Calculated properties

The initial uptake of bis(cyclopentadienyl)ruthenium with no inhibitor on TiN(100) (bare) versus OH-terminated a-SiO$_{2}$ at 4.1 per nm² (10 Pa precursor partial pressure) was studied in transition-state theory on optB88-vdW//r2SCAN+rVV10 (no better than guessing on published processes) (remark: r2SCAN+rVV10 missed its lab check on sticking probabilities; first steps on ideal surfaces, not a film's selectivity; one patch of a glass that a learned potential made; the limits are for a further step that takes 1 s or no time; the slab has a lower form; this approach missed its lab check on selectivity; uptake on TiN(100) may be too high), where its lower limit of log10 of the uptake rate on TiN(100) over that on SiO$_{2}$ at 150 °C equals 3.5, its lower limit of log10 of the uptake rate on TiN(100) over that on SiO$_{2}$ at 250 °C equals 2.0, its lower limit of log10 of the uptake rate on TiN(100) over that on SiO$_{2}$ at 350 °C equals 1.1, its upper estimate of the log10 relative uptake rate, TiN (100) versus SiO$_{2}$, at 150 °C equals 7.9, its upper estimate of the log10 relative uptake rate, TiN (100) versus SiO$_{2}$, at 250 °C equals 5.6 and its upper estimate of the log10 relative uptake rate, TiN (100) versus SiO$_{2}$, at 350 °C equals 4.1.